Simulation summary

According to HSE, monoclinic F4 Ga1 Tl1 in C2/c, no. 15 has an optical dielectric constant of 2.68, a frequency of the lowest Γ-point optical mode of 2 cm-1 and a highest optical phonon frequency for q → 0 including the nonanalytic term of 614 cm-1.
According to r²SCAN, hexagonal Na1 P1 Pb1 in P63mc, no. 186 has an optical dielectric constant of 10.30, a frequency of the lowest-lying optical mode of 26 cm-1, a highest optical phonon frequency for q → 0 including the nonanalytic term of 288 cm-1 and an in-phase vibration frequency of Na and its periodic replicas of 137 cm-1.
According to r²SCAN, tetragonal Ag1 Cl4 Cs5 in P4/mmm, no. 123 has an optical dielectric constant of 3.57, a frequency of the lowest-lying optical mode of 21 cm-1, a highest optical phonon frequency for q → 0 including the nonanalytic term of 153 cm-1 and a partial-Hessian vibrational wavenumber of Ag (other atoms frozen) of 50 cm-1.
At the r²SCAN level, hexagonal Ba1 O9 Si3 Ti1 in P-6c2, no. 188 shows an optical dielectric constant of 3.13, a frequency of the lowest Γ-point optical mode of 69 cm-1, a highest optical phonon frequency for q → 0 including the nonanalytic term of 1135 cm-1 and a mean infrared-active phonon frequency of 145 cm-1.
According to r²SCAN, orthorhombic Au1 O4 P1 in Ibam, no. 72 has an optical dielectric constant of 4.39.